DFT results

Calculations on Hf₂SnS₄Se₂ (Cm) with rVV10 (remark: without LO-TO splitting) yield a highest phonon wavenumber at q = 0 (without LO–TO splitting) of 306 cm-1.